DFT results

When Ti4AuAsO2 in P-6m2 is calculated with MACE-MPA-0 (machine-learned potential) (remark: doubtful: it relaxed to a cell whose proportions differ from the given one's by over 8%), the formation energy is -1.51 eV/atom.